{"compound": "titanium platinum silicide (TiPtSi)", "space_group": "F-43m, #216", "system": "+1% uniaxial strain along [001], other dimensions held", "method": "B3LYP", "calculated energy band gap [eV]": 2.05}